Computed values

CsIn(HPO4)2 (P21/c) by r²SCAN -> hole mass (along a) 3.7 m_e, hole mass (along b) 4.8 m_e
SrGaO(BO3) (Pbam) by r²SCAN -> hole mass (along b) 3.3 m_e, hole mass (along c) 4.5 m_e, hole mass (along a) 11 m_e